DFT results

[MS2] I4 Li1 Sc1 (C2/m), sheet, layer number N = 1: valence band maximum below the vacuum level = 6.37 eV
[mBEEF] In5PAs4 (Imm2), (100) surface, 8.5 Å film: valence band maximum below the vacuum level = 5.36 eV
[r2SCAN+rVV10] As1 Se2 (C2/m), sheet, 2 monolayers: valence band maximum below the vacuum level = 5.18 eV
[HSE06] K1 Li1 Mg1 O2 (C2/m), (1 1 0) facet, 9.5 Å thick: valence band maximum below the vacuum level = 4.41 eV